DFT results

## Sc3In3Ga2N8 [P2/m], +2.4% biaxial strain in the (010) plane, other dimensions held
r2SCAN+D3(BJ)+SOC results
calculated smallest direct gap: 1.732 eV